Formula & Space group & Case & Functional & Remark & Result \\
\hline
Mn3Ir & P63/mmc, hexagonal & (0001) face, slab thickness = 8.1 Å & r2SCAN meta-GGA & doubtful & N(E) within ~0.2 eV of EF 1.145 states/eV per atom \\
LiAu3 & Pm-3m, cubic & - & MS2 & doubtful & N(E) within ~0.2 eV of EF 0.238 states/eV per atom \\
Ca2N & R-3m, rhombohedral & - & r2SCAN+D4 & - & N(E) within ~0.2 eV of EF 0.270 states/eV per atom; ⟨vF⟩ 5.139 10⁵ m/s \\
RuO2 & - & (100) slab, around 9 angstroms thick, outermost oxygen swapped out for sulfur & r2SCAN+rVV10 & - & N(E) within ~0.2 eV of EF 0.586 states/eV per atom \\
TaNbAsP & Imm2 & - & r2SCAN meta-GGA & - & N(E) within ~0.2 eV of EF 0.129 states/eV per atom \\
TiPdZn2 & P4/mmm, tetragonal & (110) face, slab thickness = 8.5 Å & WC & - & N(E) within ~0.2 eV of EF 0.883 states/eV per atom \\
Mo & - & (110) face, slab thickness = 15.7 Å & DFT (PBE) & - & N(E) within ~0.2 eV of EF 0.798 states/eV per atom \\
AuAg & P-6m2, hexagonal & (11-20) face, slab thickness = 8.7 Å & PBEsol+D3(BJ) & - & N(E) within ~0.2 eV of EF 0.358 states/eV per atom \\
MoN & P63/mmc, hexagonal & (11-20) face, slab thickness = 7.1 Å & DFT-LDA & - & N(E) within ~0.2 eV of EF 0.606 states/eV per atom \\
Nb3V & Pmma, orthorhombic & (100) face, slab thickness = 8.0 Å & r2SCAN meta-GGA & - & N(E) within ~0.2 eV of EF 0.999 states/eV per atom \\
RhCo & C2/m & (001) surface, 7.9 Å film & r2SCAN meta-GGA & - & N(E) within ~0.2 eV of EF 1.093 states/eV per atom; degree of spin polarisation around EF -48.51 %; maximum local spin moment 2.195 μB \\
AuCuSn2 & Pnnm & - & DFT (PBE) & - & N(E) within ~0.2 eV of EF 0.338 states/eV per atom \\
RuNiAl2 & P4/mmm, tetragonal & (110) face, slab thickness = 4.2 Å & DFT (PBE) & doubtful & N(E) within ~0.2 eV of EF 0.714 states/eV per atom \\
IrCo2Ga3 & P4/mmm, tetragonal & - & DFT (PBEsol) & - & N(E) within ~0.2 eV of EF 0.421 states/eV per atom; degree of spin polarisation around EF 25.15 %; maximum local spin moment 0.330 μB \\
RuCoAl2 & P4/mmm, tetragonal & (110) face, slab thickness = 6.2 Å & DFT (PBEsol) & - & N(E) within ~0.2 eV of EF 1.077 states/eV per atom \\
Pt2Ni3 & C2/m, monoclinic & (001) face, slab thickness = 12.4 Å & DFT (PBEsol) & - & N(E) within ~0.2 eV of EF 1.541 states/eV per atom; degree of spin polarisation around EF -55.60 %; maximum local spin moment 0.763 μB \\
LaRu2Si2 & I4/mmm, tetragonal & - & BLYP & - & N(E) within ~0.2 eV of EF 0.426 states/eV per atom \\
NbMo & Cmmm & (100) surface, 9.6 Å film & DFT (PBEsol) & - & N(E) within ~0.2 eV of EF 1.268 states/eV per atom \\
Ni3S2 & R32 & - & DFT (PBE) & - & N(E) within ~0.2 eV of EF 0.394 states/eV per atom \\
TaW & P2/m, monoclinic & (010) face, slab thickness = 11.3 Å & r2SCAN meta-GGA & doubtful & N(E) within ~0.2 eV of EF 0.821 states/eV per atom \\
NbW & Cmme, orthorhombic & - & WC & - & N(E) within ~0.2 eV of EF 0.649 states/eV per atom \\
CoAgCu2 & P-6m2 & - & DFT (PBEsol) & - & N(E) within ~0.2 eV of EF 0.695 states/eV per atom; ⟨vF⟩ 4.337 10⁵ m/s; degree of spin polarisation around EF -50.96 %; G_Hill 53.65 GPa; VRH Young's modulus 144.8 GPa; single-crystal elastic constant C11 245.8 GPa \\
Ti2CN & Pmmn & (100) surface, 9.0 Å film & DFT (PBEsol) & - & N(E) within ~0.2 eV of EF 0.429 states/eV per atom \\
Sn2GeSi & - & (010) film, about 8 Å thick (on the ordered crystal's own axes), with Pb for the outermost Ge & WC & - & N(E) within ~0.2 eV of EF 0.463 states/eV per atom \\